Cs3RuF7 [P4/mbm]; r²SCAN; mean Bader basin volume (Cs) 34.8 Å³; mean Bader basin volume (Ru) 10.3 Å³; mean Bader basin volume (F) 15.8 Å³
MgNbIrCu [F-43m]; r²SCAN; mean Bader basin volume (Mg) 5.0 Å³; mean Bader basin volume (Nb) 14.1 Å³; mean Bader basin volume (Ir) 26.3 Å³; mean Bader basin volume (Cu) 15.4 Å³
C8H9BrN2O [P21]; r²SCAN+rVV10; electrons per atom (filled shells, N 2p) 3.7; band centre from the valence band top (filled shells, N 2p) -4.80 eV; electrons per atom (filled shells, Br 4p) 5.0; band centre from the valence band top (filled shells, Br 4p) -2.24 eV
Ba5SrTe6 [C2/m]; r²SCAN+rVV10; mean Bader charge (Ba) 1.41 e; mean Bader charge (Sr) 1.50 e; mean Bader charge (Te) -1.43 e